Calculated properties

PbSi₃C₃Sn in P3m1 ([11̄00]–[0001] shear strain: +1.5%) was studied in rVV10, where its mean distance to the nearest neighbour equals 2.081 Å, its shortest distance from C to its first shell of neighbours equals 1.914 Å and its longest distance from C to its first shell of neighbours equals 1.934 Å. Within MACE-MPA-0 (machine-learned potential), In₅BN₃P₃ in Cm is found to have a lowest optical phonon at the zone centre (negative if imaginary) of -553.9 cm⁻¹. Within MACE-MPA-0 (machine-learned potential), InGaBSb₃ in Cm is found to have a lowest optical phonon at the zone centre (negative if imaginary) of 30.99 cm⁻¹. SrGeSe₃ in R32 was studied in r2SCAN (remark: doubtful), where its density of states within about 0.2 eV of the Fermi level equals 0.131 states/eV per atom. Within HSE06, HfTi₃O₈ in Cm is found to have a calculated band gap of 3.84 eV. Within PBEsol, CaPbAl4Te8 in P422 (remark: doubtful: it includes the strain energy of another functional's geometry) is found to have an energy of formation of -0.56 eV per atom. Within PBE, a 2D sheet of PbO (+1% uniaxial strain along the shortest lattice vector) is found to have an ionization potential of 4.52 eV. NaLaO2 in R-3m was studied in PBE+U, where its volume equals 16.5 Å³ per atom.